DFT results

DD-PBE0 on HSE06 geometries run on m-ZrO2, complex formed by a Cl substitutional on O and a La substitutional on Zr, charge +1, spin 1/2, on the O site with 3 Zr at a mean 2.09 Å, about C1 symmetry, nucleus: Zr with 7 O at 2.06 to 2.26 Å, 2.26 Å from the atom with the most spin (remark: this charge is never the stable one; the isotropic part lacks core polarization) finished: axial hyperfine parameter b of ⁹¹Zr (defined by A∥ = a + 2b) = 0.33 MHz